Computed values

At the HISS level, La3YSc4Sb4 (I4mm) (+3.6% shear strain between [001] and [100]) shows a DOS near EF (about ±0.4 eV) of 0.617 states/eV per atom, an elastic strain energy of 4.413 meV/atom and a stress in shear of 1.423 GPa.